The band of the Si-H stretch of SiH bonded to three Si (3 modes per cell) at the reacting site after the step SiH2Cl2(g) → SiHCl2* + H* (at two bonded surface atoms (bare Si and bare Si)) on otherwise H-covered Si(110) (1.3 nm² cell) was studied in rev-vdW-DF2 (remark: the product may have lower forms), where its mean length of the bonds involved in the stretch equals 1.505 angstrom.